Calculated properties

* C16H12Cl3FeN2O2 in P-1: r²SCAN+rVV10 average net Bader charge per N atom -1.31 e, average net Bader charge per H atom 0.07 e, average net Bader charge per Fe atom 1.77 e, average net Bader charge per C atom 0.22 e, average net Bader charge per O atom -1.23 e, average net Bader charge per Cl atom -0.39 e
* HfOsP in P-62m: r2SCAN interband contribution to ε2 at 3 eV 20, interband contribution to ε2 at 5 eV 13
* HfZrNi in Fddd: r2SCAN unscreened plasma frequency 2.56 eV, root-mean-square Fermi velocity 2.13 ×10⁵ m/s, ρ·λ 17.4 ×10⁻¹⁶ Ω m², minimum plasma frequency 2.42 eV, largest principal plasma frequency 2.71 eV, ρλ along the most favorable axis 15.2 ×10⁻¹⁶ Ω m²
* La4AuAl3 in P4/mmm: r2SCAN interband contribution to ε2 at 3 eV 9.5, interband contribution to ε2 at 5 eV 5.5
* K3AgTe4 in Immm: r²SCAN+rVV10 Te 5p electron count per atom (filled states) 4.7, mean energy of the filled tellurium 5p states measured from the Fermi level -2.15 eV
* Hf2Pd3Au4 in C2/m: r2SCAN absorptive part ε2 of the interband dielectric function averaged from 800 to 2500 nm 28
* Ba3P3O10Cl in Pca21: r2SCAN me* (DOS) 0.50 m₀, effective density of states in the conduction band at 300 K 8.9e+18 cm^-3, CB1–CB2 separation 0.44 eV, mh 5.7 m₀, valence-band density-of-states effective mass 4.3 m₀, VB effective density of states at 300 K 2.2e+20 cm^-3
* TlV(SO4)2 in P-3: r²SCAN+U average net Bader charge per Tl atom 0.89 e, average net Bader charge per V atom 2.08 e, average net Bader charge per S atom 4.10 e, average net Bader charge per O atom -1.40 e